Computed values

rhombohedral TiCrCN (R3m, no. 160), under biaxial strain of -2% in the (0001) plane by DFT (PBEsol) → lattice parameter a 2.900 Å, c-axis lattice parameter 14.34 Å, theoretical density 6.004 g/cc, ⟨d_NN⟩ 2.026 Å, shortest N–X distance (X in the first shell) 2.071 Å, distance from N to its farthest first-shell neighbor 2.086 Å